First-principles data

At the r²SCAN+rVV10 level, OsAlNCl6 (Pc) shows a density of 3.02 g/cm³, an energy above competing phases of 170 meV/atom and a cohesive energy of 3.69 eV/atom.
According to r²SCAN+rVV10, Ba4O3 (0001) (R-3m) has a work function of 3.52 eV.